Crystal & Symmetry & Case & Functional & E$_{vac}$ − E$_{F}$ [eV] \\
\hline
Ta$_{5}$TiW$_{6}$(001) slab & No. 71 & 6.8 Å thick film & DFT (PBEsol) & 4.88 \\
CrMnV$_{2}$(110) slab & No. 225 & 4.0 Å thick film & DFT-LDA & 4.84 \\